DFT results

## ScGaO3 (C2/c), at a temperature of 600 K
r2SCAN results
wavenumber below which modes carry 50% of the heat in a polycrystal with 100 nm grains: 91 cm^-1
wavenumber below which modes carry 90% of the heat in a polycrystal with 100 nm grains: 257 cm^-1

## TlTmS2 (R-3m)
r2SCAN and r2SCAN+rVV10 results
static k value: 22